Computed values

We ran PBEsol on r2SCAN+rVV10 geometries on a free-standing (001) slab of polar orthorhombic (Pca21) HfO2 with 6 cation layers (polar axis c, 1×2 cell, with 2 × (OH⁻ added on the positive face and H⁺ added on the negative face), doped with 1 Al for Hf and 1 interstitial H per 52 Å² cell, dopants in the middle layers) (remark: not checked against measurements) and found that its solution energy (corundum and H2O consumed, monoclinic HfO2 formed) is 0.516 eV per Al.
We ran one-shot HSE06 on r2SCAN+rVV10 orbitals and geometries on a free-standing (100) slab of polar orthorhombic (Pca21) ZrO2 with 6 cation layers (polar axis c, 1×2 cell, bare, doped with 1 Al for Zr and 1 interstitial H per 51 Å² cell, dopants in the second cation layer) (remark: not checked against measurements; the doped film is only metastable) and found that its solution energy (corundum and H2O consumed, monoclinic ZrO2 formed) is 0.430 eV per Al.